Calculated properties

dissociation of adsorbed H₂ into 2 H adatoms on Ir(211) with CH₂CHCH₂ preadsorbed at 1.8 nm⁻², 1.09 nm² cell
functional: r2SCAN+rVV10//rev-vdW-DF2
remark: the same calculation in rev-vdW-DF2 missed its lab check on clean surfaces' barriers; the saddle is mainly another motion than the bond's breaking
reverse reaction barrier with respect to separately adsorbed products: 1.80 eV
transition-state energy relative to the gas-phase reactant: 0.05 eV

the reaction CH3OH* → CH3* + OH* on Ru(0001) precovered with 1.9 (Cp) per nm², 1.59 nm² cell
functional: RPBE//rev-vdW-DF2
reverse reaction barrier with respect to separately adsorbed products: 2.29 eV
transition-state energy relative to the gas-phase reactant: 1.92 eV

reaction H2O* + O* → 2 OH* on Si-terminated NbSi2(10-12) precovered with 13.7 O per nm², 1.53 nm² cell
functional: rev-vdW-DF2
remark: this method missed its lab check on clean surfaces' barriers; the surface itself rearranges; the layer has a lower arrangement that the search missed; the layer rearranges into a higher form than its reference, and a lower one may exist; may include a further rebuilding of the surface; the barrier may be too low, as DFT didn't follow the whole path
reverse reaction barrier with respect to separately adsorbed products: 2.81 eV

SiHCl₃* dissociating to SiHCl₂* and Cl* on δ-Ni₂Si(100) (b < a < c), Ni-terminated and precovered with 22.9 Ni/nm², 1.05 nm² cell
functional: RPBE//rev-vdW-DF2
remark: the saddle is mainly another motion than the bond's breaking
reverse reaction barrier with respect to separately adsorbed products: 2.33 eV
transition-state energy relative to the gas-phase reactant: 0.40 eV

the reaction SiH2I2* → SiH2I* + I* on Co/Si-terminated CoSi(100) precovered with 1.9 (Cp) per nm², 1.56 nm² cell
functional: optB88-vdW//rev-vdW-DF2
remark: the same calculation in rev-vdW-DF2 missed its lab check on clean surfaces' barriers; the barrier may be too high, as the path starts above the reactants' lowest state
reverse reaction barrier with respect to separately adsorbed products: 1.01 eV
transition-state energy relative to the gas-phase reactant: -1.84 eV

elementary step SiH₂I₂(ads) → SiHI₂(ads) + H(ads) on CsCl-structured RuSi(110) terminated by both Ru and Si, at CO precoverage of 6.2 nm⁻², 0.97 nm² cell
functional: RPBE//rev-vdW-DF2
reverse reaction barrier with respect to separately adsorbed products: 0.86 eV
transition-state energy relative to the gas-phase reactant: 1.26 eV

the reaction Si3H8* → SiH3SiH2* + SiH3* on Si-terminated NiSi2(111) precovered with 15.6 Ni per nm², 1.15 nm² cell
functional: rev-vdW-DF2
remark: this method missed its lab check on clean surfaces' barriers; the barrier may be far too high, as the path may not begin at the reactant's lowest pose; the saddle is mainly another motion than the bond's breaking
reverse reaction barrier with respect to separately adsorbed products: 1.75 eV
transition-state energy relative to the gas-phase reactant: -2.57 eV

Si₃H₈* dissociation into SiH₃SiH₂SiH₂* and H* on Si-terminated Mo₃Si(110) with 14.8 preadsorbed F atoms per nm², 1.35 nm² cell
functional: rev-vdW-DF2
remark: this method missed its lab check on clean surfaces' barriers; the surface itself rearranges; the layer rearranges into a lower form than its reference; the layer has a lower arrangement that the search missed; counts from the reactant's rearranged layer; the top may be too high, as its layer is in a higher form than the reactant's; may include a further rebuilding of the surface
reverse reaction barrier with respect to separately adsorbed products: 0.92 eV

CH₃CH₂I(ad) → CH₂CH₂I(ad) + H(ad) on Cp/Mo(110) (Cp precoverage 2.3 × 10¹⁴ cm⁻²), 1.75 nm² cell
functional: r2SCAN+rVV10//rev-vdW-DF2
remark: the same calculation in rev-vdW-DF2 missed its lab check on clean surfaces' barriers; an adsorbed state may be short-lived; the saddle is mainly another motion than the bond's breaking; further bonds break past the saddle
reverse reaction barrier with respect to separately adsorbed products: 0.19 eV

SiHCl₃* → SiHCl₂* + Cl* on the Si-terminated tetragonal MoSi₂(112) surface with 2.4 (CH₃)₃CN/nm² preadsorbed, 1.65 nm² cell
functional: optB88-vdW//rev-vdW-DF2
remark: the same calculation in rev-vdW-DF2 missed its lab check on clean surfaces' barriers; the layer rearranges into a higher form than its reference, and a lower one may exist; the barrier may be too low, as DFT didn't follow the whole path
reverse reaction barrier with respect to separately adsorbed products: 2.39 eV

decomposition of Si₃H₈* to SiH₃SiH₂* + SiH₃* on acac-covered Ni/Si-terminated NiSi(111) at 1.9 acac/nm², 1.54 nm² cell, acac: acetylacetonate
functional: rev-vdW-DF2
remark: this method missed its lab check on clean surfaces' barriers; the surface itself rearranges; only an estimate, as no saddle converged
reverse reaction barrier with respect to separately adsorbed products: 1.89 eV
transition-state energy relative to the gas-phase reactant: 0.20 eV

reaction SiI* + H* → HI* + Si* on Si-terminated TaSi2(10-12) precovered with 7.9 Si per nm², 1.53 nm² cell
functional: optB88-vdW//rev-vdW-DF2
remark: the same calculation in rev-vdW-DF2 missed its lab check on clean surfaces' barriers; the top lies below the separated reactants or products
reverse reaction barrier with respect to separately adsorbed products: -0.02 eV